DFT results

V2MoO6 (P4_2/mnm), (001) face, thickness t = 16.5 Å
functional: HSE
maximum local spin moment: 1.493 μ_B

2H-YCuO2 (P6_3/mmc), iridium substitutional on copper (Ir_Cu), 12.5% Ir doping
functional: HISS
remark: doubtful: differences from other cells or methods may come from unequal k-meshes, smearings or other settings
maximum local spin moment: 1.215 μ_B

Rb2OsF2Cl4 (C2/m)
functional: HLE16
maximum local spin moment: 1.673 μ_B

NpNi2Si2 (I4/mmm), neutral C interstitial, 40-atom cell
functional: GGA-PBEsol
remark: doubtful: the result may have an error that comes from the set-up or the analysis
maximum local spin moment: 3.255 μ_B